First-principles data

CHGNet 0.3.0 (machine-learned potential) run on CaHfO3 (calcium hafnate) (space group Pm-3m, no. 221), lattice fixed to that of SrHfO3 finished: frequency of the lowest Γ-point optical mode (negative values denote imaginary frequencies) = -170.4 cm^-1